First-principles data

DFT-LDA run on InGa3PBi3 in No. 38 finished: density of states within about 0.2 eV of the Fermi level = 0.220 states/eV per atom
r2SCAN+D3(BJ)-ATM run on ordered Ta1.5Nb1.5Pt in No. 25 finished: density of states within about 0.2 eV of the Fermi level = 1.134 states/eV per atom
HSE06 hybrid DFT run on GaMg in No. 63 finished: density of states within about 0.2 eV of the Fermi level = 0.292 states/eV per atom, mean Fermi velocity = 10.90 10⁵ m/s
r2SCAN meta-GGA run on CrB-type ZrSi, ε_[010] = -1.2%, uniaxial finished: density of states within about 0.2 eV of the Fermi level = 0.269 states/eV per atom, energy relative to the unstrained cell = 2.552 meV/atom, uniaxial stress, positive in tension = -3.905 GPa